Calculated properties

formula  case  functional  remark  core-level Zn 2p binding-energy shift (relative to its element's mean in the defect-free film) [eV]
amorphous InGaZnO4  Zn atom (neighbours O at 2.04, 2.07, 2.08 and 2.11 Å; H at 1.71 Å; nearest metal Zn at 2.66 Å; 1.71 Å from the defect) at interstitial H (charge -1; as H on metal; nearest metals Zn at 1.7 Å, In at 1.9 Å, Zn at 2.4 Å, In at 3.1 Å and Ga at 3.5 Å)  HSE06 ΔSCF on r2SCAN geometries  not checked against measurements; a learned potential made the glass; usually not the lowest form at this charge; without the cell's charged background, about 0.2 eV higher per unit of positive charge  -0.09